Simulation summary

## a-SiO2 with a surface OH coverage of 4.1 per nm², reaction O-[C3H9Si]* + MoO2Cl2 → O-MoOCl2(O[C3H9Si])* at a full inhibitor layer of hexamethyldisilazane (bound by SiMe3(NHSiMe3) + H* → SiC3H9* + SiC3H11N; 2.8 per nm²), cell footprint 1.45 nm², gas pressure set to 10 Pa
transition-state theory on rev-vdW-DF2//r2SCAN+rVV10 results
remark: not checked against measurements; one patch of a glass that a learned potential made; the product can fall back, so it assumes a further step that takes 1 s; the slab has a lower form; with estimated vibrations
log10 of the net turnover frequency in s⁻¹ at 250 °C, neglecting competing reactions: -12.8
log10 of the net turnover frequency in s⁻¹ at 400 °C, neglecting competing reactions: -12.5
log10 of the net turnover frequency in s⁻¹ at 550 °C, neglecting competing reactions: -12.8

## cubic IrAl [Pm-3m, No. 221], freestanding 1.06 nm (110) film, slab of 5 atomic layers, ordered O adlayer (7.9 atoms/nm²) on the top surface
r²SCAN results
separation of atomic planes 1 and 2 from the top after relaxation: 2.220 Å
separation of atomic planes 2 and 3 from the top after relaxation: 2.086 Å
separation of atomic planes 3 and 4 from the top after relaxation: 2.116 Å

## initially bare RuO2(110), after replacing 3.4 O per nm² by 2 Cl each, reaction O(surface) + 2 HCl(g) → 2 Cl(surface) + H2O(g), 1.18 nm² surface cell
rev-vdW-DF2//r2SCAN+rVV10 results
remark: not checked against measurements; its electronic state is in doubt
average ΔE of reaction over the coverage range from zero to the present coverage: -2.11 eV
average reaction energy from 0.9 per nm² to this coverage: -2.04 eV

## electron-impact cracking of AlH(OH)2 gas to AlH(OH)⁺ + OH + 2e⁻
ωB97M-V//ωB97X-D3(BJ) results
remark: not checked against measurements
minimum energy thermochemically required for the reaction at 0 K: 12.53 eV

## gas-phase reaction SbH2Et → SbH + C2H6
PBE0-D3(BJ) results
remark: not checked against measurements
ΔH_rxn at 298 K: 66.4 kJ mol⁻¹
reaction entropy at 298 K and 1 bar: 125 J/(mol K)

## unmodified α-Al2O3(0001) surface, reaction Al* + 3 HCl(g) + CO(g) → Al vacancy holding 3 H + AlCl3(CO)(g) at a top Al atom (originally bonded to 3 O), 1.37 nm² surface cell
r2SCAN+rVV10 results
remark: not checked against measurements
energy change of the overall reaction per etched atom: -2.00 eV

## product complex of the gas-phase reaction Si(CH3)3(OCH3) + Si(OH)2(OSiH3)2 → Si(CH3)3(OSi(OH)(OSiH3)2) + CH3OH, singlet; second reactant: a molecular model of a geminal silanol; surface modeled: silica
r2SCAN-D4//ωB97X-D3(BJ) results
remark: not checked against measurements
enthalpy relative to the separated reactants at 298 K: -59.0 kJ mol⁻¹

## transition structure for formation of WO(CH3)Cl3 and Al(CH3)2Cl via gas-phase ligand exchange of WOCl4 with Al(CH3)3, step 1 of the 2-step singlet mechanism
ωB97X-D3(BJ) results
absolute frequency of the imaginary mode: 54 cm⁻¹
Hirshfeld fragment charge (first reactant): 0.14 e

## baddeleyite-type hafnium dioxide, Mn at the Hf position, charge -2, spin 5/2, about C1 symmetry, nucleus: O with 3 Hf at 2.08 to 2.20 Å and 1 Mn at 2.34 Å, 2.34 Å from the atom with the most spin
r2SCAN on HSE06 geometries results
remark: in a test radical the isotropic part was over 25% off the all-electron value
¹⁷O isotropic hyperfine coupling constant: -6.63 MHz
axial component of the ¹⁷O hyperfine tensor, (A∥ − A_iso)/2: -1.22 MHz

## Ag-decorated Σ5(001) twist GB in fcc-Cu, taking the place of copper atoms, 1.56 solute atoms per square nanometre
r2SCAN + Landauer transport results
remark: this method missed its lab check on pure metals' clean boundaries; may not be converged
added area-specific resistance vs. the undoped boundary: 0.002 fΩ m²
area-specific resistance: 0.160 fΩ m²
⟨R⟩, average electron reflection probability: 15.1 %
Landauer–Büttiker conductance per unit area: 0.9403 ×10¹⁵ S/m²

## cubic cobalt disilicide (CoSi2) [Fm-3m, No. 225], fluorite-type structure, under a constant hydrostatic pressure of 4 GPa, in shear on (001) along [110], other stresses relaxed, stress and strain counted from the hydrostatic state
r²SCAN results
remark: the structure may change to another form before the highest stress; past the first instability in r2SCAN
enthalpy change on shearing to 14.9% strain at constant pressure: 78.1 meV atom⁻¹
enthalpy change on shearing to 15.8% strain at constant pressure: 85.7 meV atom⁻¹
enthalpy change on shearing to 16.6% strain at constant pressure: 93.3 meV atom⁻¹
enthalpy change on shearing to 17.5% strain at constant pressure: 101.7 meV atom⁻¹
enthalpy change on shearing to 21% strain at constant pressure: 142.7 meV atom⁻¹
enthalpy change on shearing to 24.5% strain at constant pressure: 195.3 meV atom⁻¹

## hydroxylated MgO(111) with 13.1 bridging OH per nm², reaction O-H* + MgCp2 → O-Mg(C5H5)* + CpH (first ligand exchange), 0.91 nm² surface cell
HSE06-D3(BJ)//r2SCAN+rVV10 results
remark: r2SCAN+rVV10 missed its lab check on barriers; a higher saddle may lie on the way; crowded by its periodic images
ΔE‡ (from the adsorbed state): 0.99 eV
relative energy of the transition state (zero = separated reactants): -0.97 eV
reverse barrier height with respect to the products in their adsorbed state: 0.55 eV
energetic span δE, max(Ej − Ei) with state j after state i, desorption included: 0.99 eV

## gaseous BMeCl2, name: dichloro(methyl)borane
PBE0-D3(BJ)//ωB97X-D3(BJ) results
vertical ionization energy: 11.22 eV
adiabatic IE: 10.72 eV

## palladosilicide (dipalladium silicide)
r2SCAN with spin–orbit coupling results
remark: not checked against measurements; the phonons aren't converged
resistivity–mean free path product for transport along a, constant-λ approximation: 22.2 ×10⁻¹⁶ Ω m²
c-axis ρ₀λ figure of merit in the constant-mean-free-path approximation: 14.4 ×10⁻¹⁶ Ω m²
directionally averaged resistivity–mean free path product, constant-λ approximation: 18.8 ×10⁻¹⁶ Ω m²

## freestanding ZrO2 membrane with (110) faces and 12 cation layers, derived from the tetragonal P42/nmc polymorph, indexed with a = 3.6 Å, b = 3.6 Å, c = 5.2 Å, no adsorbates
LDA on r2SCAN+rVV10 geometries results
remark: not checked against measurements; it may have no barrier to the lower form; only metastable
E_surf (mean of both faces): 2.0 J/m²
E_rel (reference: bulk monoclinic P21/c): 335.0 meV per cation
magnitude of the vacuum-level step across the film: 0.01 eV

## RuAl(110) (clean surface), surface Ru atom (bonded to H, 6 Al and 4 Ru, and to 2 C of the adsorbate; 0.2 Å above the adsorbate-free surface's top heavy atom; one of 2 alike) beside reacted GaEt3 (split into C2H5Ga (on Al and Ru) and 2 × C2H5 (on Ru)), 1.00 nm⁻² coverage
PBEsol ΔSCF on r2SCAN+rVV10 geometries results
remark: its lab check passed, but had no case like this; its calibration, in a metal, may not carry over; other products may be lower
binding energy Eb of the ruthenium 3d5/2 level with respect to the Fermi energy after calibration to one experimental line: 279.14 eV

## Si(100)-2×1 saturated with one OH and one H per dimer (OH groups aligned on one side of the row), band of the Si-H stretch of SiH bonded to three Si (one mode per cell) at the reacting site before the step O-H* + HfCl4 → O-HfCl3* + HCl, cell area 1.2 nm²
rev-vdW-DF2 results
harmonic wavenumber: 2074 cm⁻¹

## Ru(0001)-(2×2) with 0.25 ML of O in hcp sites, surface Ru atom (bonded to H and 9 Ru, and to C of the adsorbate; 1.0 Å below the adsorbate-free surface's top heavy atom) beside the adsorbed product of the step Ru(dmbd)(CO)3 → C9H9O3Ru* + H* (Ru(dmbd)(CO)3 dissociates at a C-H bond of one of the diene's methyls; dmbd = 2,3-dimethylbutadiene), 0.99 nm⁻² coverage
r2SCAN ΔSCF on r2SCAN+rVV10 geometries results
remark: its lab check passed, but had no case like this; the product may have lower forms
binding energy Eb of the ruthenium 3d5/2 level with respect to the Fermi energy after calibration to one experimental line: 279.63 eV
Ru 3d5/2 core-level shift with respect to the substrate line: -0.37 eV
initial-state contribution to the Ru 3d5/2 core-level shift relative to the substrate peak: -0.34 eV
Ru 3d5/2 final-state shift vs. the substrate line: -0.03 eV

## Ga2O3 in the amorphous phase, O atom (bonded to 3 Ga; 3.31 Å from the defect) (the lower in coupling of 2 such) at an O vacancy holding one H (charge -1; as H on metal; the missing O was bonded to 3 Ga; nearest metals Ga at 1.7 Å, Ga at 1.9 Å, Ga at 2.3 Å, Ga at 3.4 Å and Ga at 3.6 Å)
LAK on r2SCAN geometries results
remark: such values missed their lab check; a learned potential made the glass; metals trap two of the electrons, and in HSE06 such forms are almost never as stable as charge +1
¹⁷O quadrupole coupling C_Q (eQV_zz/h): 5.02 MHz

## reaction TiCl2* + H* → TiCl* + HCl* on Si-terminated C54-TiSi2(111)
harmonic transition-state theory on RPBE//rev-vdW-DF2 results
log10 k_fwd (s⁻¹ per site, unit coverages) at 200 °C: 0.0
log10 k_fwd (s⁻¹ per site, unit coverages) at 300 °C: 2.3
log10 k_fwd (s⁻¹ per site, unit coverages) at 400 °C: 3.9
log10 of the reverse rate coefficient in s⁻¹ per surface site at 300 °C, for unit coverages of the reacting species: 8.5

## an O vacancy near the interface of amorphous Al2O3 on amorphous In3GaZn2O8, 4.2 Å into the amorphous Al2O3 from interface 1, at a site bonded to 3 Al
HSE06 results
remark: one site in one model; one charge is only metastable; this method missed its lab check; includes rebonding
optical (vertical) transition level ε_opt(0→+1) with respect to the valence band maximum of amorphous In3GaZn2O8: 1.74 eV
Franck-Condon relaxation energy in charge state +1 after the vertical transition from 0: 1.94 eV
ΔQ between the relaxed geometries of charge states +1 and 0: 7.9 amu^½ Å

## Br atom loss from gaseous SiClBr to form SiCl
ωB97M-V//ωB97X-D3(BJ) results
remark: not checked against measurements
bond cleavage energy at 0 K: 3.75 eV

## activated complex in the gas-phase protolytic reaction between MoO2F2 and CH3OH that yields MoO2(CH3O)F and HF, on the singlet potential energy surface
ωB97X-D3(BJ) results
absolute frequency of the imaginary mode: 495 cm⁻¹
Hirshfeld fragment charge (first reactant): -0.09 e

## amorphous InGaZnO4, O atom (bonded to 2 Ga and 2 Zn; 2.69 Å from the defect) at an O vacancy holding two H (charge 0; as two H on metals; the missing O was bonded to 2 In, 1 Ga and 1 Zn; nearest metals Ga at 2.1 Å, In at 2.2 Å, Zn at 2.3 Å, In at 2.5 Å and Zn at 3.2 Å)
HSE06 on r2SCAN geometries results
remark: such values missed their lab check; a learned potential made the glass
¹⁷O quadrupole coupling C_Q (eQV_zz/h): 3.08 MHz